Simulation summary

With r²SCAN+rVV10, we obtain for a C atom (bonded to H and 2 C; one of 3 alike) of intact adsorbed pyridine on a-HfO₂ (6.7 OH/nm²) (coverage 0.84 per nm²) (remark: one small patch, and a learned potential made the glass) a bond length d(C-H) of 1.08 Å, a bonded C–C distance of 1.39 Å and a height z (z = 0 at the top heavy atom of the adsorbate-free surface) of -0.4 Å.

Calculations on (111)-oriented polar orthorhombic Hf₀.₅Zr₀.₅O₂ (space group Pca2_1) between short-circuited (0001)-oriented ruthenium electrodes (6 cation planes thick, ordered alloy, hcp Ru strained to fit the film, abrupt single-domain model, polarization counted from cubic fluorite, with 1 O added for each outermost cation at its top interface, polarized toward the top interface) with PBEsol on r²SCAN+rVV10 geometries (remark: not checked against measurements; includes any change in the interface's reconstruction) yield a ΔE vs. stoichiometric interface (ref. O₂, 0 K, no correction) of -2.55 eV per O added.

Calculations on Al(iPr-amd) adsorbed on Co(0001) (iPr-amd: N,N'-diisopropylacetamidinate) with r²SCAN+rVV10//rev-vdW-DF2 (remark: the same calculation in rev-vdW-DF2 missed its lab check) yield a ΔE_form (ref. Al(s), CH₄(g), NH₃(g), H₂(g)) of 4.85 eV.

With ωB97M-V//ωB97X-D3(BJ), we obtain for the gas-phase protolysis InCl3 + HCOOH → In(HCOO)Cl2 + HCl an Eckart tunnelling factor κ at 100 °C for the highest TS of 1, an Eckart tunnelling factor κ at 200 °C for the highest TS of 1, an Eckart tunnelling factor κ at 300 °C for the highest TS of 1 and an Eckart tunnelling factor κ at 400 °C for the highest TS of 1.

With r²SCAN+rVV10//rev-vdW-DF2, we obtain for the reaction Al(CH3CH(CH3)O)(CH3)2* → Al(CH3)2* + CH3CH(CH3)O* on Al-terminated γ-TiAl(110) (remark: the same calculation in rev-vdW-DF2 missed its lab check; the slab's lower magnetic state isn't used) an energy barrier for the surface reaction from the adsorbed initial state of 0.93 eV and a transition-state energy relative to the gas-phase reactant of -1.23 eV.

Calculations on a Zn atom (bonded to 4 O; 3.51 Å from the defect) at an O vacancy holding one H (charge -1; as H on metal; the missing O was bonded to 2 Ga and 1 Zn; nearest metals Zn at 1.6 Å, Ga at 1.8 Å, Zn at 3.0 Å, Ga at 3.2 Å and Zn at 3.3 Å) in non-crystalline Ga-Zn oxide of metal composition Ga:Zn = 1:2 with HSE06 on r²SCAN geometries (remark: such values missed their lab check; a learned potential made the glass; metals trap two of the electrons, and in HSE06 such forms are almost never as stable as charge +1; the sign means little, as η is near 1) yield a ⁶⁷Zn NMR quadrupolar coupling parameter C_Q of -23.3 MHz.

Calculations on AlFI adsorbed on Al/Ir-terminated IrAl(110) with r²SCAN+rVV10//rev-vdW-DF2 (remark: the same calculation in rev-vdW-DF2 missed its lab check; some starts fell apart, so it may be short-lived) yield a ΔE_form (ref. Al(s), HF(g), HI(g), H₂(g)) of -4.74 eV.

With RPBE on rescaled r²SCAN geometries, we obtain for a freestanding 3.11 nm thick membrane with (111) surface orientation, made of iridium (Ir) (space group Fm3̄m) (14 atomic layers, with 7.8 O atoms/nm² adsorbed in an ordered layer on the top face) a DOS at E_F per conductor atom of 1.05 states/(eV atom).

Calculations on the aqueous conversion of [WO(C3H4O3)(OH)2(H2O)] (distorted octahedral, singlet, ligand bound by 1 alcohol O and 1 carboxyl O) to [WO(C3H4O3)(OH)2] (square pyramidal, singlet, ligand bound by 1 alcohol O and 1 carboxyl O) (balanced by liquid water; ligand, in any protonation state: L-lactate) with r²SCAN-D4/SMD//B3LYP-D4 with no outer waters (remark: not checked against measurements) yield a standard ΔG at 25 °C of 13.8 kJ/mol.

With rev-vdW-DF2//r²SCAN+rVV10, we obtain for the reaction N-H* + ZnEt2 → N-ZnEt* + C2H6 (first ligand exchange) on NH₂/H-terminated AlN(101̄0), with one NH₂ per surface Al and one H per surface N (0.93 nm² cell) (remark: r2SCAN+rVV10 missed its lab check on barriers) an activation energy from the adsorbed state of 0.66 eV, an E_TS − E(separated reactants) of 0.17 eV, an E_b,rev referenced to the adsorbed products of 1.65 eV and an overall energy barrier including desorption (largest rise from any state to a later one) of 0.66 eV.

Calculations on adsorbed SiHCl₃ on amorphous Al₂O₃ at an OH coverage of 7.2 groups per nm² (coverage 0.90 per nm², intact) with r²SCAN+rVV10 (remark: not checked against measurements; one small patch, and a learned potential made the glass; the surface is metastable, as it has a lower form; at best metastable, as a reacted form is lower in r2SCAN+rVV10; a bond of the surface opens) yield an energy of adsorption, negative when adsorption is favorable of -1.03 eV.

With rev-vdW-DF2, we obtain for the reaction SiI2* → SiI* + I* on Ni-terminated δ-Ni2Si(100) (axes b < a < c) (remark: not checked against measurements; a bond is so stretched that an adsorbate may be little more than its pieces) a reaction energy for separately adsorbed reactants and products of -0.40 eV.

With r²SCAN+rVV10 on rescaled r²SCAN geometries, we obtain for N bound to the Al vacancy in scandium trialuminide (Al₃Sc) (space group Pm3̄m) (remark: not checked against measurements) a log10 of the vacancy-to-host-atom ratio at which half of the nitrogen is trapped at 100 °C of -9.8, a log10 of the vacancy-to-host-atom ratio at which half of the nitrogen is trapped at 400 °C of -5.7 and a log10 of the vacancy-to-host-atom ratio at which half of the nitrogen is trapped at 800 °C of -3.8.

With r²SCAN, we obtain for BaPtAs₂ (space group Cmcm) (r2SCAN structure, axes c < a < b) a ballistic conductance per unit area across the (001) plane of 0.397 ×10¹⁵ S/m², a ballistic conductance per unit area across the (100) plane of 0.356 ×10¹⁵ S/m², a ballistic conductance per unit area across the (010) plane of 0.183 ×10¹⁵ S/m², a ballistic conductance per unit area across the (110) plane of 0.349 ×10¹⁵ S/m², a ballistic conductance per unit area across the (101) plane of 0.405 ×10¹⁵ S/m² and a ballistic conductance per unit area across the (011) plane of 0.389 ×10¹⁵ S/m².

Calculations on the gas-phase ion-pair formation e⁻ + BEt2Cl → BEt2⁺ + Cl⁻ + e⁻ with ωB97M-V//ωB97X-D3(BJ) (remark: not checked against measurements) yield a thermochemical threshold at 0 K of 7.60 eV.

Calculations on an In atom (bonded to 6 O at 2.09 to 2.37 Å) in non-crystalline In–Ga–Zn oxide with [In]:[Ga]:[Zn] = 2:3:1 (defect-free, quenched sample 2) with LAK on r²SCAN geometries (remark: such values missed their lab check, which had only other elements; a learned potential made the glass) yield a ¹¹⁵In NMR quadrupolar coupling parameter C_Q of 298 MHz.

With HSE06, we obtain for an As• defect bonded to one each of Al, Ga and In near the Al₂O₃/In₀.₅Ga₀.₅As(001) (As-terminated) interface (1.1 Å into the In0.5Ga0.5As from interface 1, the upper As-terminated (001) face of In0.5Ga0.5As against Al2O3, total charge 0, reaction: As-H → bare As + H on a nearby anion) (remark: one path at one site in one model; not checked against measurements) a barrier for the forward reaction of 0.84 eV, a reverse activation energy of 0.06 eV and a ΔE_rxn of 0.78 eV.

With optB88-vdW//r²SCAN+rVV10, we obtain for the reaction N-H* + Ru(EtCp)2 → N-Ru(EtCp)* + EtCpH (Ru(EtCp)2 = bis(ethylcyclopentadienyl)ruthenium) on a-Si₃N₄ with 4.3 NH₂/nm² and 4.3 NH/nm² (1.16 nm² cell) (remark: not checked against measurements; its edge-sharing tetrahedra may be unusually reactive; one patch of a glass that a learned potential made; the slab has a lower form) a final-state energy with products adsorbed, relative to reactants at infinite separation of 0.74 eV, a reaction energy from the separated reactants to the separated products of 1.47 eV and a desorption energy of the gaseous by-product of 0.74 eV.

With r²SCAN-D4//ωB97X-D3(BJ), we obtain for gaseous PHF (name: fluorohydridophosphorus) (remark: not checked against measurements) an IE_v of 9.72 eV, an adiabatic IP of 9.61 eV, a vertical electron affinity of 0.78 eV, an adiabatic electron affinity EA_ad of 0.90 eV and a vertical electron detachment energy of the anion of 1.00 eV.

Calculations on a single Co adatom on bare α-quartz SiO2(0001), closed by siloxane bridges with r²SCAN+rVV10 (remark: this method missed its lab check on barriers; a lower route may have been missed) yield a ΔE_hop, easy direction of 0.134 eV.

With ωB97X-D3(BJ), we obtain for gaseous c-C4H8⁺ (doublet, cation of: cyclobutane) a zero-point vibrational energy of 2.906 eV.

With transition-state theory on rev-vdW-DF2//r²SCAN+rVV10, we obtain for the reaction Mo(MeCp)(CO)2(NO) → Mo(MeCp)(CO)(NO)* + CO (Mo(MeCp)(CO)2(NO) = dicarbonyl(methylcyclopentadienyl)(nitrosyl)molybdenum) on Cu₂O(100) with 5.6 bridging OH/nm² (model of native copper oxide) (1.43 nm² cell, gas at 10 Pa) (remark: this method missed its lab check on sticking probabilities; with estimated vibrations) a decadic logarithm of the rate coefficient in s⁻¹ for reaction out of the adsorbed state at 250 °C of -2.4.

With HISS, we obtain for an O vacancy near the interface of SiO2 on relaxed Si0.25Ge0.75(001) (0.1 Å into the Si0.25Ge0.75 from interface 1, total charge 0, reaction: Si-Si + H2 → Si-H + H-Si) (remark: one path at one site in one model; not checked against measurements) an apparent reaction barrier measured from the isolated neutral site and gaseous H₂ of 2.42 eV and a final-state energy relative to the isolated neutral site and gas-phase H₂ of 0.44 eV.

Calculations on Bi-doped polar orthorhombic Hf₀.₅Zr₀.₅O₂ (Pca2₁) with Bi on 18.8% of cation sites and charge-compensating vacancies on 4.69% of O sites (stress-free, one quasi-random Hf13Zr13Bi6O61 cell, single domain, axis 1 the long one and 3 along the polarization as counted from fluorite) with PBEsol (remark: not checked against measurements; the polar phase is strongly distorted) yield an elastic modulus C44 of 59 GPa, an elastic modulus C55 of 56 GPa and an elastic modulus C66 of 62 GPa.

With r²SCAN+rVV10, we obtain for the reaction Si-O + H2O → Si-OH + H-O of one molecule with one Si-O bond in amorphous Al2SiO5 (at one 1.61 Å bond picked for a low product, with the attacked Si bonded to 4 O, and the leaving O to 1 Si and 1 Al at an angle of 113° to the bond, with the molecule beside it, before it reacts) (remark: a learned potential made the glass; other bonds change too) a d(Si–O) between the attacked and leaving atoms of 1.63 Å, a distance from the molecule-derived O to the attacked Si site of 3.68 Å, a distance between the O of the molecule and the transferred H of 1.01 Å and a distance of the transferred hydrogen atom from the leaving oxygen atom of 1.62 Å.

With PBEsol ΔSCF on r²SCAN+rVV10 geometries, we obtain for an N atom (in C6H17N2OZr; bonded to 2 C and Zr) of the adsorbed product of the step O-Zr(NEtMe)3* + H2O → O-Zr(NEtMe)2(OH)* + HNEtMe (earlier: Zr(NEtMe)4 binds at O-H and loses NEtMe as HNEtMe) on a-InGaZnO₄ (6.9 OH/nm²) (coverage 0.86 per nm²) (remark: its lab check passed, but had no case like this; one small patch, and a learned potential made the glass; the surface is metastable, as it has a lower form; the product may have lower forms) a BE(N 1s) relative to E_vac of the surface prior to adsorption (single-line experimental calibration) of 402.73 eV.

With r²SCAN+rVV10 on rescaled r²SCAN geometries, we obtain for H trapped at a vacancy in Pd (space group Fm-3m) (H next to 3 Pd, including the vacancy's formation, H taken from H2 gas) (remark: not checked against measurements; run without spin, though r2SCAN would give the crystal moments) a solution energy without ZPE correction of 0.97 eV and a ZPE-corrected solution energy (ZPE from r2SCAN) of 1.01 eV.

With r²SCAN, we obtain for polar orthorhombic (Pca21) ZrO2 with Ba on 3.12% of the cation sites and compensating vacancies on 1.56% of the O sites ((111) film at +2% biaxial strain, one quasi-random Zr31BaO63 cell, single domain, axis 1 the long one and 3 along the polarization as counted from fluorite) (remark: not checked against measurements) an elastic modulus C11 of 244 GPa, an elastic modulus C22 of 333 GPa, an elastic modulus C33 of 340 GPa, an elastic modulus C23 of 102 GPa, an elastic modulus C13 of 60 GPa and an elastic modulus C12 of 82 GPa.

With LDA, we obtain for Sr-doped polar orthorhombic HfO₂ (Pca2₁) with Sr on 3.12% of cation sites and charge-compensating vacancies on 1.56% of O sites ((111) film at -3% biaxial strain, one quasi-random Hf31SrO63 cell, uniform polarization reversal with oxygen crossing the cation planes, through Pbcm) (remark: the same calculation in r2SCAN+rVV10 missed its lab check; real films switch at far lower fields) an intrinsic switching field from the maximum slope of the energy path, forward of 17.7 MV/cm and a theoretical intrinsic coercivity from the steepest slope of the polarization-reversal path, backward of 22.8 MV/cm.

Calculations on an O atom (bonded to C and Rh; one of 6 alike) of gaseous tris(acetylacetonato)rhodium (Rh(acac)3) (isolated molecule) with r²SCAN on r²SCAN+rVV10 geometries yield a ground-state Bader charge of O of -1.10 e and a net Bader charge of the core-ionized oxygen atom, core-hole charge included of -0.69 e.

Calculations on borosilicate glass with 4 B per 15 Si and one extra Li atom (charge +1, Fermi level at mid-gap, mean over cells' lowest sites) with r²SCAN+rVV10 on r²SCAN geometries (remark: not checked against measurements; the glass is a bond-switching model) yield a solution energy with respect to elemental bulk Li of -1.75 eV and a solution energy (atomic Li reference) of -3.37 eV.

Calculations on one C atom filling a monovacancy 3.0 Å beneath the Mo(100) surface (C relaxes off the site) with RPBE on rescaled rev-vdW-DF2 geometries (remark: the same calculation in rev-vdW-DF2 missed its lab check on pure metals) yield a substitutional incorporation energy (C supplied by gaseous CH₄ minus 2 H₂, displaced Mo going to crystalline Mo) of 3.80 eV and an impurity segregation energy, E(this site) − E(same site type 4.6 Å deep) of -0.17 eV.